r²SCAN+rVV10 run on Y₂O₃(110)–Mo(110) interface (remark: this method failed a lab check: a work of adhesion's change between two substrates) finished: work of separation (WoS) = 1.47 J m-2, work of adhesion (capped at twice the metal surface energy) = 1.47 J m-2, contact angle θ = 124 deg
r²SCAN+rVV10 run on LuNbO₄(010) (C2/c)/ZrO₂(001) (P4₂/nmc) finished: work of interfacial separation = 2.93 J m-2, smallest cross-interface atomic separation = 2.28 angstrom, interfacial dipole energy = -0.0890 eV
r²SCAN+rVV10 run on W(110) (Im3̄m)/Ir₂Si(001) (Pnma), lattice match 2 finished: work of interfacial separation = 4.93 J m-2, smallest cross-interface atomic separation = 2.51 angstrom, contact potential difference = -0.0910 eV
r²SCAN+rVV10 run on MgI₂(0001) (P3̄m1)/InN(0001)A (P6₃mc) finished: work of interfacial separation = 0.297 J m-2, smallest cross-interface atomic separation = 3.34 angstrom
r²SCAN+rVV10 run on Fm-3m PtSn2(111) on P4/nmm Ta2Se(001) finished: work of interfacial separation = 0.514 J m-2, smallest cross-interface atomic separation = 2.97 angstrom, contact potential difference = 0.579 eV
r²SCAN+rVV10 run on SrF₂(111) (Fm3̄m)/GaS(0001) (P6₃/mmc), lattice match 2 finished: work of interfacial separation = 0.215 J m-2, smallest cross-interface atomic separation = 3.00 angstrom, interfacial dipole energy = -0.0390 eV
r²SCAN+rVV10 run on P21/c Ca3WO6(010) on P21/c La2Si2O7(011) finished: work of interfacial separation = 1.49 J m-2, smallest cross-interface atomic separation = 2.26 angstrom, interfacial dipole energy = 2.80 eV
r²SCAN+rVV10 run on ScAs(100) (Fm3̄m)/BaSnO₃(100) (Pm3̄m) (remark: this method failed a lab check: work of separation) finished: work of interfacial separation = 1.33 J m-2
r²SCAN+rVV10 run on Fd-3m Ge(111) on C2/c SrAl4O7(110) finished: work of interfacial separation = 1.29 J m-2, smallest cross-interface atomic separation = 1.88 angstrom, interfacial dipole energy = 1.86 eV
r²SCAN+rVV10 run on Fm-3m NbN(100) on Fm-3m YH2(111) finished: work of interfacial separation = 1.90 J m-2, smallest cross-interface atomic separation = 2.00 angstrom, contact potential difference = 0.217 eV
r²SCAN+rVV10 run on Mg₂Si(111) (Fm3̄m)/NiPS₃(001) (C2/m) finished: work of interfacial separation = 0.527 J m-2, smallest cross-interface atomic separation = 2.59 angstrom, interfacial dipole energy = -1.59 eV
r²SCAN+rVV10 run on ScTaO₄(110) (P2/c)/SiC(110) (F4̄3m) finished: work of interfacial separation = 2.01 J m-2, smallest cross-interface atomic separation = 1.70 angstrom, interfacial dipole energy = -1.16 eV
r²SCAN+rVV10 run on CdS(112̄0) (P6₃mc)/ZnAl₂S₄(100) (Fd3̄m) finished: work of interfacial separation = 0.978 J m-2, smallest cross-interface atomic separation = 2.22 angstrom, interfacial dipole energy = -1.15 eV
r²SCAN+rVV10 run on Pt(111) (Fm3̄m)/PtGe(011) (Pnma), lattice match 2 finished: work of interfacial separation = 2.94 J m-2, smallest cross-interface atomic separation = 2.30 angstrom, contact potential difference = 0.944 eV
r²SCAN+rVV10 run on Fm-3m MgO(100) on F-43m GaAs(100), fit 2 finished: work of interfacial separation = 0.716 J m-2, smallest cross-interface atomic separation = 2.01 angstrom, interfacial dipole energy = -1.87 eV
r²SCAN+rVV10 run on SrCN₂(011̄2) (R3̄m)/NaI(110) (Fm3̄m) finished: work of interfacial separation = 0.449 J m-2, smallest cross-interface atomic separation = 2.47 angstrom, interfacial dipole energy = -0.772 eV